Computed values

formula & space group & functional & result \\
\hline
Fe$_4$Rh$_4$Pd$_5$ & I4/m & r2SCAN & plasma frequency 4.30 eV; rms Fermi velocity 3.82 ×10⁵ m/s; resistivity times mean free path 13.5 ×10⁻¹⁶ Ω m²; lowest plasma frequency 4.26 eV; highest plasma frequency 4.38 eV; resistivity times mean free path along best axis 12.1 ×10⁻¹⁶ Ω m² \\
Y$_8$C$_3$O & R$\bar{3}$m & r2SCAN+rVV10 & plasma frequency 2.70 eV; rms Fermi velocity 3.37 ×10⁵ m/s; resistivity times mean free path 23.3 ×10⁻¹⁶ Ω m²; lowest plasma frequency 1.57 eV; highest plasma frequency 3.11 eV; resistivity times mean free path along best axis 17.5 ×10⁻¹⁶ Ω m² \\
Ca$_2$Y$_3$Pt$_2$ & C2/m & r2SCAN & plasma frequency 2.09 eV; rms Fermi velocity 2.83 ×10⁵ m/s; resistivity times mean free path 34.5 ×10⁻¹⁶ Ω m²; lowest plasma frequency 1.58 eV; highest plasma frequency 2.61 eV; resistivity times mean free path along best axis 23.9 ×10⁻¹⁶ Ω m² \\
BaPt$_2$Al & R$\bar{3}$m & r2SCAN & plasma frequency 4.39 eV; rms Fermi velocity 6.94 ×10⁵ m/s; resistivity times mean free path 19.6 ×10⁻¹⁶ Ω m²; lowest plasma frequency 2.82 eV; highest plasma frequency 4.99 eV; resistivity times mean free path along best axis 16.4 ×10⁻¹⁶ Ω m² \\
ordered Zr$_{0.5}$Ti$_{0.5}$Ni$_2$ & F$\bar{4}$3m & r2SCAN & plasma frequency 3.02 eV; rms Fermi velocity 2.08 ×10⁵ m/s; resistivity times mean free path 11.8 ×10⁻¹⁶ Ω m² \\
Mg$_{11}$Pd$_4$In$_9$ & Cmmm & r2SCAN & plasma frequency 5.00 eV; rms Fermi velocity 8.25 ×10⁵ m/s; resistivity times mean free path 17.6 ×10⁻¹⁶ Ω m²; lowest plasma frequency 4.24 eV; highest plasma frequency 6.22 eV; resistivity times mean free path along best axis 12.8 ×10⁻¹⁶ Ω m² \\
SrAgAu & Pnma & r2SCAN & plasma frequency 4.24 eV; rms Fermi velocity 7.43 ×10⁵ m/s; resistivity times mean free path 21.3 ×10⁻¹⁶ Ω m²; lowest plasma frequency 3.80 eV; highest plasma frequency 4.73 eV; resistivity times mean free path along best axis 17.4 ×10⁻¹⁶ Ω m² \\
WO$_2$I$_2$ & P4/mmm & r2SCAN+rVV10 & plasma frequency 1.42 eV; rms Fermi velocity 3.37 ×10⁵ m/s; resistivity times mean free path 97.6 ×10⁻¹⁶ Ω m²; lowest plasma frequency 0.49 eV; highest plasma frequency 1.70 eV; resistivity times mean free path along best axis 71.6 ×10⁻¹⁶ Ω m² \\
Am$_2$O$_2$(SO$_4$) & C2/c & r2SCAN & plasma frequency 0.34 eV; rms Fermi velocity 0.76 ×10⁵ m/s; resistivity times mean free path 351 ×10⁻¹⁶ Ω m²; lowest plasma frequency 0.11 eV; highest plasma frequency 0.46 eV; resistivity times mean free path along best axis 194 ×10⁻¹⁶ Ω m² \\
ScMg$_2$Ru & Immm & r2SCAN & plasma frequency 3.89 eV; rms Fermi velocity 5.34 ×10⁵ m/s; resistivity times mean free path 18.3 ×10⁻¹⁶ Ω m²; lowest plasma frequency 2.89 eV; highest plasma frequency 4.52 eV; resistivity times mean free path along best axis 15.4 ×10⁻¹⁶ Ω m² \\
Mg$_2$AgGaAl & P2$_1$/m & r2SCAN & plasma frequency 5.33 eV; rms Fermi velocity 9.25 ×10⁵ m/s; resistivity times mean free path 16.7 ×10⁻¹⁶ Ω m²; lowest plasma frequency 4.38 eV; highest plasma frequency 5.82 eV; resistivity times mean free path along best axis 14.5 ×10⁻¹⁶ Ω m² \\
Sm$_2$RuGe$_2$ & C2/m & r2SCAN & plasma frequency 1.99 eV; rms Fermi velocity 2.39 ×10⁵ m/s; resistivity times mean free path 33.3 ×10⁻¹⁶ Ω m²; lowest plasma frequency 1.76 eV; highest plasma frequency 2.15 eV; resistivity times mean free path along best axis 27.4 ×10⁻¹⁶ Ω m² \\
Sr$_2$RhPt$_3$Bi$_4$ & P$\bar{4}$m2 & r2SCAN+rVV10 & plasma frequency 3.93 eV; rms Fermi velocity 5.12 ×10⁵ m/s; resistivity times mean free path 17.5 ×10⁻¹⁶ Ω m²; lowest plasma frequency 2.30 eV; highest plasma frequency 4.53 eV; resistivity times mean free path along best axis 13.0 ×10⁻¹⁶ Ω m² \\
Nb$_{12}$Pt$_3$In & Pmmm & r2SCAN & plasma frequency 2.37 eV; rms Fermi velocity 1.80 ×10⁵ m/s; resistivity times mean free path 17.9 ×10⁻¹⁶ Ω m²; lowest plasma frequency 2.10 eV; highest plasma frequency 2.69 eV; resistivity times mean free path along best axis 15.1 ×10⁻¹⁶ Ω m² \\
Sr2NiPdN & P4/mmm & r2SCAN & plasma frequency 3.18 eV; rms Fermi velocity 4.62 ×10⁵ m/s; resistivity times mean free path 23.3 ×10⁻¹⁶ Ω m²; lowest plasma frequency 1.38 eV; highest plasma frequency 5.15 eV; resistivity times mean free path along best axis 9.15 ×10⁻¹⁶ Ω m² \\
MnNi$_7$Bi$_2$As$_2$ & I4/mmm & r2SCAN & plasma frequency 4.22 eV; rms Fermi velocity 4.77 ×10⁵ m/s; resistivity times mean free path 15.0 ×10⁻¹⁶ Ω m²; lowest plasma frequency 2.67 eV; highest plasma frequency 4.81 eV; resistivity times mean free path along best axis 11.8 ×10⁻¹⁶ Ω m² \\
LaCeBe$_{26}$ & F432 & r2SCAN & plasma frequency 2.78 eV; rms Fermi velocity 3.23 ×10⁵ m/s; resistivity times mean free path 24.3 ×10⁻¹⁶ Ω m² \\
Ba$_2$Mg$_{12}$Pt$_7$ & P$\bar{6}$ & r2SCAN & plasma frequency 3.26 eV; rms Fermi velocity 5.14 ×10⁵ m/s; resistivity times mean free path 25.0 ×10⁻¹⁶ Ω m²; lowest plasma frequency 2.76 eV; highest plasma frequency 4.08 eV; resistivity times mean free path along best axis 16.5 ×10⁻¹⁶ Ω m² \\
Zr$_6$PTe$_2$ & P$\bar{6}$2m & r2SCAN & plasma frequency 1.96 eV; rms Fermi velocity 1.74 ×10⁵ m/s; resistivity times mean free path 24.5 ×10⁻¹⁶ Ω m²; lowest plasma frequency 1.72 eV; highest plasma frequency 2.37 eV; resistivity times mean free path along best axis 16.9 ×10⁻¹⁶ Ω m² \\
FeNi2Pd6 & P-3 & r2SCAN & plasma frequency 5.10 eV; rms Fermi velocity 4.60 ×10⁵ m/s; resistivity times mean free path 11.5 ×10⁻¹⁶ Ω m²; lowest plasma frequency 4.55 eV; highest plasma frequency 6.05 eV; resistivity times mean free path along best axis 7.63 ×10⁻¹⁶ Ω m² \\
AuV2Te6 & C2/m & r2SCAN+rVV10 & plasma frequency 1.70 eV; rms Fermi velocity 2.75 ×10⁵ m/s; resistivity times mean free path 50.9 ×10⁻¹⁶ Ω m²; lowest plasma frequency 0.94 eV; highest plasma frequency 2.35 eV; resistivity times mean free path along best axis 27.1 ×10⁻¹⁶ Ω m² \\
Zr$_3$PtGa$_3$ & C2/m & r2SCAN & plasma frequency 2.73 eV; rms Fermi velocity 3.34 ×10⁵ m/s; resistivity times mean free path 23.6 ×10⁻¹⁶ Ω m²; lowest plasma frequency 2.22 eV; highest plasma frequency 3.04 eV; resistivity times mean free path along best axis 19.9 ×10⁻¹⁶ Ω m² \\
NbRhIrIn & I-4m2 & r2SCAN & plasma frequency 2.61 eV; rms Fermi velocity 3.44 ×10⁵ m/s; resistivity times mean free path 29.3 ×10⁻¹⁶ Ω m²; lowest plasma frequency 1.78 eV; highest plasma frequency 3.77 eV; resistivity times mean free path along best axis 16.5 ×10⁻¹⁶ Ω m² \\
Hf$_4$PSe$_5$ & C2/m & r2SCAN & plasma frequency 2.74 eV; rms Fermi velocity 4.86 ×10⁵ m/s; resistivity times mean free path 34.2 ×10⁻¹⁶ Ω m²; lowest plasma frequency 1.52 eV; highest plasma frequency 3.81 eV; resistivity times mean free path along best axis 18.5 ×10⁻¹⁶ Ω m² \\
LaNiC$_2$ & Cc & r2SCAN & plasma frequency 2.24 eV; rms Fermi velocity 2.50 ×10⁵ m/s; resistivity times mean free path 26.0 ×10⁻¹⁶ Ω m²; lowest plasma frequency 1.89 eV; highest plasma frequency 2.68 eV; resistivity times mean free path along best axis 19.7 ×10⁻¹⁶ Ω m² \\
Ba$_2$Ag$_5$Ga$_4$ & C2/m & r2SCAN & plasma frequency 3.16 eV; rms Fermi velocity 4.44 ×10⁵ m/s; resistivity times mean free path 23.5 ×10⁻¹⁶ Ω m²; lowest plasma frequency 2.83 eV; highest plasma frequency 3.74 eV; resistivity times mean free path along best axis 17.8 ×10⁻¹⁶ Ω m² \\
Sc$_2$Co$_5$AlB$_2$ & P4/mbm & r2SCAN & plasma frequency 1.69 eV; rms Fermi velocity 2.32 ×10⁵ m/s; resistivity times mean free path 42.7 ×10⁻¹⁶ Ω m²; lowest plasma frequency 1.20 eV; highest plasma frequency 2.40 eV; resistivity times mean free path along best axis 23.0 ×10⁻¹⁶ Ω m² \\
Ba$_3$Pd$_8$In & R3m & r2SCAN & plasma frequency 2.56 eV; rms Fermi velocity 3.55 ×10⁵ m/s; resistivity times mean free path 28.2 ×10⁻¹⁶ Ω m²; lowest plasma frequency 2.36 eV; highest plasma frequency 2.65 eV; resistivity times mean free path along best axis 26.7 ×10⁻¹⁶ Ω m² \\
Ti3GaC & Cmmm & r2SCAN & plasma frequency 2.06 eV; rms Fermi velocity 2.09 ×10⁵ m/s; resistivity times mean free path 26.1 ×10⁻¹⁶ Ω m²; lowest plasma frequency 1.88 eV; highest plasma frequency 2.33 eV; resistivity times mean free path along best axis 21.5 ×10⁻¹⁶ Ω m² \\
Nb$_2$PtGa & Pmmm & r2SCAN & plasma frequency 5.21 eV; rms Fermi velocity 5.11 ×10⁵ m/s; resistivity times mean free path 10.3 ×10⁻¹⁶ Ω m²; lowest plasma frequency 3.58 eV; highest plasma frequency 5.87 eV; resistivity times mean free path along best axis 8.02 ×10⁻¹⁶ Ω m² \\
Gd$_2$Rh$_2$Cd & Immm & r2SCAN & plasma frequency 3.80 eV; rms Fermi velocity 4.58 ×10⁵ m/s; resistivity times mean free path 17.0 ×10⁻¹⁶ Ω m²; lowest plasma frequency 3.47 eV; highest plasma frequency 4.27 eV; resistivity times mean free path along best axis 13.3 ×10⁻¹⁶ Ω m² \\
Ta$_3$InC$_2$ & P6$_3$/mmc & r2SCAN & plasma frequency 1.82 eV; rms Fermi velocity 4.54 ×10⁵ m/s; resistivity times mean free path 71.0 ×10⁻¹⁶ Ω m²; lowest plasma frequency 1.58 eV; highest plasma frequency 1.93 eV; resistivity times mean free path along best axis 64.9 ×10⁻¹⁶ Ω m² \\